Simulation summary

GaScY2N4 (space group No. 166), -4.5% axial strain along [1-100] at fixed cross-section | r2SCAN | theoretical smallest direct gap 1.565 eV
CuNa3I4 (space group No. 166) | r2SCAN | theoretical smallest direct gap 2.331 eV